Calculated properties

HISS predicts that a (V_N + 2H) defect near the interface of Si<sub>3</sub>N<sub>4</sub> with the Si(001) substrate (2.1 Å into the amorphous Si3N4 from interface 1) (remark: one site in one model; not checked against measurements) has a passivation energy gain relative to 2 free H atoms (positive = bound), for charge 0 both with and without the added atoms of 5.81 eV. r²SCAN predicts that a near-interface Si vacancy with 2 added H in an amorphous SiO<sub>2</sub>/amorphous InGaZnO<sub>4</sub> stack (1.8 Å into the amorphous SiO2 from interface 1) (remark: one site in one model; includes a wider rearrangement of the stack; not checked against measurements) has a passivation energy gain relative to 2 free H atoms (positive = bound), for charge +2 both with and without the added atoms of 9.35 eV, a passivation energy gain relative to 2 free H atoms (positive = bound), for charge +1 both with and without the added atoms of 8.87 eV, a passivation energy gain relative to 2 free H atoms (positive = bound), for charge 0 both with and without the added atoms of 9.03 eV, a total binding energy with respect to 2 isolated H atoms (positive = stable), Fermi level at the a-InGaZnO<sub>4</sub> valence band edge of 9.35 eV and an E<sub>b</sub> relative to 2 free H atoms (positive if bound), E<sub>F</sub> at midgap of a-InGaZnO<sub>4</sub> of 9.03 eV. HISS predicts that an O vacancy with added 2 H near the interface of amorphous HfO2 on amorphous InGaZnO4 (6.3 Å into the amorphous InGaZnO4 from interface 1) (remark: one site in one model; a nearby site is lower; a lower state of another sort isn't counted; a lower structure may be missing; the passivant doesn't stay bonded at the defect; includes a wider rearrangement of the stack; its depth differs with its charge; not checked against measurements) has a passivation energy gain relative to 2 free H atoms (positive = bound), for charge +2 both with and without the added atoms of 6.01 eV. HSE predicts that an O vacancy with added 2 H near the interface of SiO2 on the polar faces of 4H-SiC (2.6 Å into the amorphous SiO2 from interface 1, the Si face, (0001), of 4H-SiC against SiO2) (remark: one site in one model; not checked against measurements) has a passivation energy gain relative to 2 free H atoms (positive = bound), for charge 0 both with and without the added atoms of 4.95 eV, a binding energy (positive if bound) relative to 2 free H atoms (Fermi level at mid-gap of 4H-SiC) of 4.95 eV and a binding energy (positive if bound) relative to 2 free H atoms (Fermi level at the CBM of 4H-SiC) of 4.95 eV.